Computed values

low-density a-InGaZnO4 (ρ = 5.24 g/cm³), O atom (bonded to 2 In and 1 Zn; 2.67 Å from the defect) at an O vacancy (charge 0; the missing O was bonded to 3 In and 1 Zn; nearest metals In at 1.5 Å, In at 2.0 Å, Zn at 2.8 Å, In at 2.8 Å and In at 3.3 Å) by r2SCAN (remark: such values missed their lab check; a learned potential made the glass) -> quadrupole coupling C_Q of ¹⁷O 5.19 MHz, field-gradient asymmetry η 0.56